DFT results

a-SiO2 slab with 4.1 surface OH per nm², reaction O-H* + Ru(EtCp)2 → O-Ru(EtCp)* + EtCpH (Ru(EtCp)2 = bis(ethylcyclopentadienyl)ruthenium) at a full inhibitor layer of (dimethylamino)trimethylsilane (bound by SiMe3(NMe2) + H* → SiC3H9* + C2H7N; 2.8 per nm²), less one molecule per cell,, 1.45 nm² cell, gas at 10 Pa
functional: transition-state theory on optB88-vdW//r2SCAN+rVV10
remark: not checked against measurements; one patch of a glass that a learned potential made; the slab has a lower form; with estimated vibrations
log10(net TOF / s⁻¹) at 150 °C, without competing reactions: -20.6
log10(net TOF / s⁻¹) at 250 °C, without competing reactions: -17.3
log10(net TOF / s⁻¹) at 350 °C, without competing reactions: -15.0

amorphous Si3N4 with 4.3 NH2 and 4.3 NH per nm², reaction N-H* + Ru(tmm)(CO)3 → N-Ru(CO)3(tmm·H)* (Ru(tmm)(CO)3 = tricarbonyl(trimethylenemethane)ruthenium) at a full inhibitor layer of benzenethiol (bound by PhSH + NH2* → C6H5S* + NH3; 3.4 per nm²), less one molecule per cell,, 1.16 nm² cell, gas at 10 Pa
functional: transition-state theory on ωB97M-V//r2SCAN+rVV10
remark: not checked against measurements; its edge-sharing tetrahedra may be unusually reactive; one patch of a glass that a learned potential made; the product can fall back, so it assumes a further step that takes 1 s; the slab has a lower form; with estimated vibrations
log10(net TOF / s⁻¹) at 150 °C, without competing reactions: -14.3
log10(net TOF / s⁻¹) at 250 °C, without competing reactions: -14.0
log10(net TOF / s⁻¹) at 350 °C, without competing reactions: -13.9

bare Ru(0001), reaction Ru(chd)(CO)3 → Ru(chd)(CO)2* + CO* (Ru(chd)(CO)3 = tricarbonyl(1,3-cyclohexadiene)ruthenium) at a full inhibitor layer of aniline (bound by aniline → C6H6N* + ½ H2; 1.9 per nm²), less one molecule per cell,, 1.57 nm² cell, gas at 10 Pa
functional: transition-state theory on rev-vdW-DF2//r2SCAN+rVV10
remark: not checked against measurements; with estimated vibrations
log10(net TOF / s⁻¹) at 150 °C, without competing reactions: 4.2
log10(net TOF / s⁻¹) at 250 °C, without competing reactions: 4.1
log10(net TOF / s⁻¹) at 350 °C, without competing reactions: 4.0

bare (110) face of tungsten, reaction HfCl4 → HfCl3* + Cl* at a full inhibitor layer of ethanethiol (bound by EtSH → C2H5S* + ½ H2; 6.1 per nm²), 1.48 nm² cell, gas at 10 Pa
functional: transition-state theory on rev-vdW-DF2//r2SCAN+rVV10
remark: not checked against measurements; a product has no bond to the surface, and might desorb; an unconfirmed saddle; other bonds change too; the inhibitors move aside, over an unknown barrier; the product can fall back, so it assumes a further step that takes 1 s; with estimated vibrations
log10(net TOF / s⁻¹) at 150 °C, without competing reactions: -4.6
log10(net TOF / s⁻¹) at 250 °C, without competing reactions: -6.4
log10(net TOF / s⁻¹) at 350 °C, without competing reactions: -7.6

a-HfO2 slab with 6.7 surface OH per nm², reaction O-H* + Hf(NMe2)4 → O-Hf(NMe2)3* + HNMe2 (Hf(NMe2)4 = tetrakis(dimethylamido)hafnium) at a full inhibitor layer of methanethiol (bound by MeSH + OH* → CH3S* + H2O; 3.3 per nm²), less one molecule per cell,, 1.19 nm² cell, gas at 10 Pa
functional: transition-state theory on rev-vdW-DF2//r2SCAN+rVV10
remark: not checked against measurements; one patch of a glass that a learned potential made; with estimated vibrations
log10(net TOF / s⁻¹) at 150 °C, without competing reactions: 4.1
log10(net TOF / s⁻¹) at 250 °C, without competing reactions: 4.0
log10(net TOF / s⁻¹) at 350 °C, without competing reactions: 2.7